Simulation summary

formula  space group  case  functional  remark  result
orthorhombic LaScO3  Pnma  (100) surface, 11.5 Å film  PBEsol  -  E_vac − E_VBM 5.63 eV
Hf2MoWO10  Cm  -  r2SCAN+rVV10  -  ΔHf -2.76 eV per atom
sinoite (Si2N2O)  -  point defect Bi(Si), site fraction 1/12  PBE  -  net spin magnetization integrated over the cell 0.999 Bohr magnetons; largest local spin magnetic moment μ_spin 0.238 Bohr magnetons
InGa2As2Sb  P3m1, No. 156  neutral point defect Ga(In), supercell size: 24 atoms, reference: pure elements  LDA  -  energy of formation -0.20 eV
WSSe  Pm, No. 6  neutral point defect Va(W) (site 2 of 4), supercell size: 24 atoms, reference: pure elements  optB88-vdW  doubtful: it includes the strain energy of another functional's geometry  energy of formation 4.99 eV
Mo3S4SeTe  Cm, No. 8  2D sheet, 2 ML  r2SCAN+D3(BJ)  -  hole conductivity effective mass (directional harmonic mean) 1.533 m_0
BaSrNb2O6  P4/mmm, No. 123  neutral point defect Va(Nb), 30-atom simulation cell  PBEsol  -  average outward relaxation of the first-neighbor shell around the defect 0.162 Å; max. displacement of host atoms 0.333 Å
monoclinic Ga2S3  Cc  (010) surface, 9.8 Å film  PBE  -  E_vac − E_VBM 6.24 eV
MgZn3Si4N8  P1, No. 1  -  optB88-vdW  -  effective mass of electrons 0.34 m_0
NbZn3  -  (111) thin film, ca. 9 Å thick  AM05  -  E_vac − EF 4.20 eV
SnGeSSe  R3m  -  PET-MAD-S 1.6 (machine-learned potential)  doubtful: it relaxed to a cell whose proportions differ from the given one's by over 8%  wavenumber of the lowest-lying optical phonon at the Brillouin zone centre (negative if imaginary) 58.03 cm^-1
HfZrO4(0 0 1) surface  P21/c, No. 14  film thickness 10.7 Å  HSE06@PBE  -  CBM depth below vacuum 2.32 eV
ScGaN2  R-3m, No. 166  neutral point defect Va(Ga), supercell size: 28 atoms, reference: pure elements  PBE  doubtful: it includes the strain energy of another functional's geometry  energy of formation 5.19 eV
Nb2CN  R-3m  (10-10) surface, 5.4 Å film  PBE  doubtful: it includes the strain energy of another functional's geometry  specific surface energy 2.69 J m-2
NiIr3  Pm-3m  -  PBE  -  incompressibility 301 GPa
TiVSi4(0 1 0) surface  Amm2, No. 38  film thickness 5.2 Å  PBE  -  E_vac − EF 4.50 eV
Ta3MoSe8  Cm  P substituting for Se (site 7 of 8), 12.5% P  LDA  -  average DOS within approximately ±0.4 eV of the Fermi level 0.576 states/eV per atom
BiSbSTe2  R3m, No. 160  2D sheet, 3 ML  r2SCAN+D3(BJ)  doubtful  E_vac − E_VBM 4.81 eV
GeBiSbTe4  -  sheet  PBEsol  -  E_vac − E_VBM 5.14 eV
InAlP2  R3m  (11-20) surface, 9.9 Å film  PBE  doubtful: it includes the strain energy of another functional's geometry  specific surface energy 0.69 J m-2
GaSc5N6  P-6m2, No. 187  neutral point defect Va(Sc) (site 3 of 3), 36-atom simulation cell  PBEsol  doubtful: the moment doesn't fit the electron count, so bands are partly filled on this k-mesh  net spin magnetization integrated over the cell 2.062 Bohr magnetons; largest local spin magnetic moment μ_spin 0.302 Bohr magnetons
dhcp Co(0001) surface  P63/mmc, No. 194  film thickness 4.0 Å  AM05  -  average DOS within approximately ±0.2 eV of the Fermi level 0.760 states/eV per atom; electron spin polarization in an energy window around EF -54.56 %; largest local spin magnetic moment μ_spin 1.643 Bohr magnetons
Mg2SnSiN4  I-4, No. 82  neutral point defect Sn(i), supercell size: 32 atoms, reference: pure elements  LDA  doubtful: it includes the strain energy of another functional's geometry  energy of formation 8.10 eV
InGa2Al2AsP4  Cm, No. 8  -  PBE  -  average nearest-neighbor distance around As (CN = 4) 2.475 Å; average nearest-neighbor distance around P (CN = 4) 2.434 Å